Calculated properties

excess carbon atom in a-Ru72B28, one periodic cell, energetically preferred site, d(Ru) = 1.96, 2.02, 2.03, 2.06, 2.26, 2.37 Å, ZPE-uncorrected
functional: r²SCAN
remark: not checked against measurements; a site's energy may be too low, if the glass itself settled; a most stable site has a host atom moved to another place, and a lower one may have been missed; a learned potential made the glass
solution energy at the most stable site (per atom, from diamond): 0.15 eV

luzonite Ga0.75Al0.25As (P-43m, No. 215), Pd at the Al position, ordered alloy
functional: r²SCAN
remark: the spin is unsure
unpaired electrons (charge +2): 1
unpaired electrons (charge -2): 1
local moment on the Pd atom (charge +2, in its PAW sphere): 0.21 μB
local moment on the Pd atom (charge -2, in its PAW sphere): 0.35 μB

A-type La2O3, Si at the La position adjacent to Y at the La position, charge +1, C1 but nearly Cs symmetry, local vibrational mode: the 4th highest of 4
functional: r²SCAN
remark: its lab check passed, but had no case like this
harmonic wavenumber: 779 cm-1
harmonic wavenumber (³⁰Si in place of ²⁸Si at the defect's Si): 773 cm-1

TiN (Fm-3m, No. 225), Rh diffusion by exchange with a vacancy, substituting for N, as a complex with a vacant N site
functional: PBEsol on r2SCAN geometries
remark: not checked against measurements; activation energies built on it missed their lab check
migration barrier (in all three dimensions): 3.36 eV
top of the highest hop in which the guest moves (above the lowest guest-vacancy pair): 1.15 eV

bare a-Al2O3, etch step CHF3(g) → CF2 (near the surface, with no covalent bond to it) + F (on 1 Al) + H (on 1 O) (CHF3 breaking its C-F bond), simulation cell of 1.11 nm²
functional: r2SCAN+rVV10
remark: one patch of a glass that a learned potential made; charges from the smooth valence density
total Bader charge of the atoms that came from the gas (with the products adsorbed): -0.15 e

gas-phase protolysis YCp3 + CH3OH → Y(CH3O)Cp2 + CpH
functional: PBE0-D3(BJ)//ωB97X-D3(BJ)
remark: the same calculation in ωB97M-V missed its lab check on transition metals' reaction enthalpies
reaction enthalpy at 298 K: 15.9 kJ/mol

clean m-HfO2(-111), surface Hf atom (bonded to 6 O and H; 0.9 Å below the adsorbate-free surface's top heavy atom; one of 2 alike) beside intact adsorbed trisilylamine, θ = 0.76 nm⁻²
functional: r2SCAN on r2SCAN+rVV10 geometries
remark: at best metastable, as a reacted form is lower
Bader charge of Hf (ground state): 2.62 e
Bader charge of Hf (with the core hole, counting its charge): 2.71 e

wurtzite GaN (P63mc), As on N's site next to interstitial N, net spin 0 μB at charge +3 and 1 μB at charge +2
functional: DD-r2SCAN + one-dimensional multiphonon theory with HSE06 coupling
remark: it has rearranged away from the named sites; one charge is never the lowest (negative U); one vibration describes it poorly; from an extrapolated curve; near or past the s-wave limit, so it only shows fast capture; such values missed their lab check badly, and real capture can be far faster
direct multiphonon capture cross-section at 300 K (electron capture at charge +3): 8.6e-13 cm²

Q³ α-cristobalite SiO2(101) surface (4.9 SiOH nm⁻²), band of the O-H stretch of OH bonded to Si (one mode per cell) at the reacting site after the step O-HfI3* + NH3 → O-HfI2(NH2)* + HI (earlier: HfI4 binds at O-H and loses I as HI), in-plane cell area of 1.6 nm²
functional: r2SCAN+rVV10
remark: the product may have lower forms
mean length of the stretching bonds: 0.961 Å
Cartesian force constant between the bond's two atoms (along the bond): 50.1 eV/Å²

BN (F-43m, No. 216), N vacancy defect adjacent to H in an interstitial position, charge +1, spin 1/2, about C3v symmetry, nucleus: B with 4 N at 1.55 to 1.56 Å, 3.51 Å from the atom with the most spin, mean of 3 alike
functional: r2SCAN on HSE06 geometries
quadrupole coupling eQVzz/h of ¹¹B: -0.08 MHz
net spin on the atom (in its Voronoi cell): 0.007 electrons

Ni2Al3 (P-3m1), Pt migration by the vacancy mechanism, on Ni's site, paired with a vacancy of Ni, rich limits set by the pure elements or spontaneous vacancies, ignoring other compounds
functional: PBEsol on r2SCAN geometries
remark: the same calculation in r2SCAN missed its lab check; diffusion in real samples may be far faster
activation energy of diffusion with equilibrium vacancies (Ni-rich): 4.60 eV
activation energy of diffusion with equilibrium vacancies (Al-rich): 3.04 eV

As on Si's site with added H near the interface of SiO2 on Si0.75Ge0.25(001) strained to Si, distance from interface 1 into the Si0.75Ge0.25: 3.5 Å
functional: HSE06
remark: one site in one model; shallow levels aren't counted; the passivant doesn't stay bonded at the defect; its depth differs with its charge
stable charge across the gap of Si0.75Ge0.25: 0.00 e